Simulation summary

Task: estimate the DD-PBE0 on HSE06 geometries result for W on In's site next to a vacancy of In in InGaZnO4 in P2/m (Ga and Zn ordered in rows, charge +1, spin 1/2, on the In site with 6 O at a mean 2.19 Å and the In site with 6 O at a mean 2.19 Å, about C1 symmetry, nucleus: In with 6 O at 2.12 to 2.25 Å, 2.22 Å from the atom with the most spin).
Answer: ¹¹⁵In nuclear quadrupole coupling constant 161 MHz and Voronoi atomic spin population ρ -0.005 electrons

Q: What does DFT-r2SCAN give for the recoil ejection of OH from the surface of rearranged form of amorphous SiO2 with OH (1.45 nm² cell, 0 K, initial velocity along the outward normal given to the whole OH unit, which is anchored by 1 O-Si bond and whose O sits 0.31 Å below the top atom) (remark: a learned potential made the glass)?
A: The d(O–Si) for the bond to the surface before the kick is 1.62 Å, the O-H bond length within the group (before the kick) is 0.96 Å, the net charge of the group from Bader analysis before the impulse is -0.79 e, the Bader charge on the kicked O atom before the kick is -1.49 e and the average QTAIM charge of the Si atoms directly bonded to it before the impulse is 3.22 e.